First-principles data

hexagonal BN, As at an interstitial site
functional: r2SCAN+rVV10 with HSE06 band edges
remark: a lower state may be missing; the host's gap may be too narrow
E(+1/0) - E_VBM: 2.23 eV
E_CBM - E(+1/0): 3.28 eV
E(0/-1) - E_VBM: 3.25 eV
E_CBM - E(0/-1): 2.27 eV
E(-1/-2) - E_VBM: 5.03 eV
E_CBM - E(-1/-2): 0.48 eV

Cl on S's site beside Cl on S's site across the layer in free-standing monolayer 2H-MoS2
functional: HSE06 hybrid DFT
remark: such values missed their lab check
E(0/-1) - E_VBM: 2.45 eV
E_CBM - E(0/-1): -0.23 eV
vacuum-aligned ε(0/-1): -3.93 eV

Si, Sn–H complex (Sn(Si)–H(i)), net spin 1 μB at charge 0 and 0 μB at charge -1
functional: HISS
remark: one charge is never the lowest (negative U); this method missed its lab check
E(0/-1) - E_VBM: 0.78 eV
E_CBM - E(0/-1): 0.64 eV

zinc-blende SiGe (F-43m), Ni on Si's site, an ordered alloy, net spin 1 μB at charge +1 and 2 μB at charge 0
functional: HISS
remark: the same atoms are lower as another defect; the spin is unsure; this method missed its lab check
E(+1/0) - E_VBM: 0.07 eV
E_CBM - E(+1/0): 1.28 eV

Ru at the Pd site of monolayer PdSe2 in the pentagonal phase (free-standing)
functional: rev-vdW-DF2
remark: such values missed their lab check
E(+1/0) - E_VBM: -0.27 eV
E_CBM - E(+1/0): 1.66 eV
vacuum-aligned ε(+1/0): -5.87 eV
E(0/-1) - E_VBM: 0.96 eV
E_CBM - E(0/-1): 0.43 eV
vacuum-aligned ε(0/-1): -4.64 eV

zinc-blende ZnSe (F-43m), Sb on Se's site
functional: r2SCAN with HSE06 band edges + a polaron self-interaction correction
remark: may be too deep; the host's gap may be too narrow; this method missed its lab check
E(0/-1) - E_VBM: 1.11 eV
E_CBM - E(0/-1): 1.31 eV
experiment: ZnSe (F-43m): defect level above the valence band = 1.3 eV (for Sb, acceptor)

ferroelectric orthorhombic HfO2, Y at the Hf position
functional: r2SCAN with HSE06 band edges + a polaron self-interaction correction
remark: a charge may not be stable; less sure for a partly filled d or f shell; the host's gap may be too narrow; the carriers probably lie mostly on the host's atoms; this method missed its lab check
E(0/-1) - E_VBM: 0.81 eV
E_CBM - E(0/-1): 5.28 eV

an adatom of Br on free-standing monolayer 2H-WSe2
functional: HSE06 hybrid DFT
remark: such values missed their lab check
E(+1/0) - E_VBM: -0.21 eV
E_CBM - E(+1/0): 2.29 eV
vacuum-aligned ε(+1/0): -5.69 eV
E(0/-1) - E_VBM: 0.92 eV
E_CBM - E(0/-1): 1.15 eV
vacuum-aligned ε(0/-1): -4.55 eV

amorphous TiO2 with one added Ru atom, mean over cells' lowest sites
functional: PBEsol on r2SCAN geometries
remark: not checked against measurements; a learned potential made the glass
E(+4/+3) - E_VBM: 1.37 eV
E(+3/+2) - E_VBM: 1.57 eV

ferroelectric LiNbO3 (R3c, no. 161), Mo at the Li position
functional: r2SCAN with HSE06 band edges
remark: less sure for a partly filled d or f shell; the host's gap is unsure
E(+2/+1) - E_VBM: 3.95 eV
E_CBM - E(+2/+1): 1.08 eV
E(+1/-1) - E_VBM: 4.03 eV
E_CBM - E(+1/-1): 1.00 eV

wurtzite BeO (P63mc, no. 186), Ru at an interstitial site
functional: DD-RSH-CAM
remark: a lower state may be missing; less sure for a partly filled d or f shell; the carriers may be the host's own; a charge may not be stable; the host's gap may be too wide; this method missed its lab check
E(+4/+3) - E_VBM: 1.55 eV
E_CBM - E(+4/+3): 10.13 eV

corundum-type Ga2O3, Co at an interstitial site
functional: r2SCAN with HSE06 band edges
remark: a lower state may be missing; less sure for a partly filled d or f shell; an unsure finite-size correction; the host's gap may be too narrow
E(+3/+2) - E_VBM: 2.66 eV
E_CBM - E(+3/+2): 1.98 eV

N on O's site in amorphous InGaZnO4, at an O site originally bonded to Zn at 1.97 Å, Ga at 2.01 Å, In at 2.11 Å, In at 2.54 Å
functional: HSE06 hybrid DFT
remark: a learned potential made the glass; not checked against measurements, and a related check on crystals missed; one site in one model
E(+1/-1) - E_VBM: 1.63 eV

HfZrO4 (P-1), P on Hf's site, an ordered alloy
functional: HSE06 hybrid DFT
remark: the host's gap may be too narrow; this method missed its lab check
E(+1/-1) - E_VBM: 3.28 eV
E_CBM - E(+1/-1): 2.17 eV

alpha-Al2O3 (R-3c, no. 167), interstitial O, net spin 2 μB at charge +2 and 1 μB at charge +1
functional: HISS
remark: the same atoms are lower as another defect; the spin is unsure; this method missed its lab check
E(+2/+1) - E_VBM: 0.53 eV
E_CBM - E(+2/+1): 8.92 eV

4H-SiC (P63mc), Pd on Si's site, on the hexagonal site of Si, net spin 2 μB at charge 0 and 3 μB at charge -1
functional: DD-r2SCAN
E(0/-1) - E_VBM: 1.61 eV
E_CBM - E(0/-1): 1.89 eV